Calculated properties

At the r2SCAN meta-GGA level, Zr10CrW (P-1) (+1.6% biaxial strain in the (001) plane) shows a volume of 21.9 Å³/atom. According to r2SCAN meta-GGA, In3AlSbP2As (Ima2, #46) has a calculated band gap of 0.42 eV. At the SevenNet-0 (machine-learned potential) level, La2Pt2In (P4/mbm, #127) shows a formation energy of -1.09 eV/atom. At the HSE06 hybrid DFT level, LaYbH2O4 (Pm) (-1.6% biaxial strain in the (100) plane) (remark: 4f levels left out) shows a calculated band gap of 5.49 eV.